* HgZn$_3$S$_2$Se$_2$ in R3m, No. 160: r²SCAN mean electron mass 0.12 m_e
* Zn$_5$Hg$_3$S$_8$ in P3m1, No. 156: PBEsol mean electron mass 0.08 m_e
* MgIn2Cl4 in C2/m: LDA mean electron mass 0.76 m_e
* VMg$_2$I$_6$ in P$\bar{3}$1m, No. 162: rev-vdW-DF2 mean electron mass 1.46 m_e
* SnCaSr$_2$Te$_2$Se$_2$ in P2/m, No. 10: mTASK mean electron mass 0.38 m_e
* CdGeIn$_4$O$_8$ in R3m, No. 160: rMS-RPBEl mean electron mass 0.87 m_e
* half-Heusler CoZrAs: r2SCAN-L mean electron mass 2.33 m_e
* Rb2PdH6 in Fm-3m: MS1 mean electron mass 0.74 m_e